Computed values

Task: estimate the DFT (PBEsol) result for Tl2PdCl3Br (Amm2) (-0.8% uniaxial strain along [001]).
Answer: wavenumber of the lowest-lying optical phonon at the Brillouin zone centre (negative if imaginary) 33.55 1/cm, one-third of the trace of the high-frequency dielectric tensor 4.311 and mean long-wavelength refractive index 2.076

Q: What does r2SCAN meta-GGA give for B$_5$P$_3$AsSb (No. 160)?
A: The wavenumber of the lowest-lying optical phonon at the Brillouin zone centre (negative if imaginary) is 95.04 1/cm.

Task: estimate the HSE06 hybrid DFT result for RbNaIn2Si2 (P4mm).
Answer: average volume per atom 29 Å³ per atom

Q: What does HSE06 hybrid DFT give for BaAcO2Br (I4mm)?
A: The computed energy gap is 4.2 eV.